Calculated properties

According to HISS, substitutional Mg on an Ga site near the amorphous Al2O3/amorphous InGaZnO4 interface (in the amorphous InGaZnO4, 2.3 Å away from interface 1) (remark: one site in one model; shallow levels aren't counted; includes a wider rearrangement of the stack) has an equilibrium charge state for EF = E_VBM of a-InGaZnO4 of 1 e and a stable charge state with the Fermi level at the conduction band minimum of a-InGaZnO4 of -1 e. At the r²SCAN level, an O vacancy with 2 Cl added, near the interface between amorphous SiO2 and the amorphous InGaZnO4 beneath it (model 2) (in the amorphous InGaZnO4, 1.2 Å away from interface 1) (remark: one site in one model; shallow levels aren't counted; includes a wider rearrangement of the stack) shows an equilibrium charge state for EF = E_VBM of a-InGaZnO4 of 2 e and a stable charge state with the Fermi level at the conduction band minimum of a-InGaZnO4 of 0.00 e.